optB88-vdW//rev-vdW-DF2 predicts that the reaction O2* → 2 O* on Ru(0001) precovered with 2.9 tmm per nm² (1.02 nm² cell, tmm: trimethylenemethane) (remark: the same calculation in rev-vdW-DF2 missed its lab check on clean surfaces' barriers; an adsorbed state may be short-lived; no saddle, as the path falls straight to the products; the top lies below the separated reactants or products) has a peak energy of the proposed reaction pathway with respect to the adsorbed reactant of -0.11 eV.